Computed values

| compound | method | remark | standard deviation of the lowest single-hop N₂ migration barrier over void-adjacent sites in charge state 0 [eV] |
|---|---|---|---|
| single N₂ molecule in an interstitial position in low-density (5.24 g/cm³) amorphous InGaZnO₄ | DFT (r2SCAN) | a learned potential made the glass; not checked against measurements; a lower hop is often missed; one hop doesn't show how mobile it is; the sites that gave a value needn't be typical | 1.31 |